BeAl2Sn2N4 (R-3m); r2SCAN+rVV10; magnetization M 0.00 μB/atom